DFT results

compound  space group  functional  remark  formation energy referenced to the P2/m phases of ZrGe3O8 and ZrSi3O8 [meV/atom]
ZrSiGe2O8  P2/m  WC  doubtful: it includes the strain energy of another functional's geometry  8.427